Calculated properties

Ag2SiTe3(0 1 0) slab (Cmc21, no. 36), 7.6 Å thick layer / mTASK / valence band maximum below the vacuum level 5.18 eV
ordered Hf0.5Ti0.5S2(1 0 0) slab (P21, no. 4), 11.6 Å thick layer / DFT-PBEsol / valence band maximum below the vacuum level 6.01 eV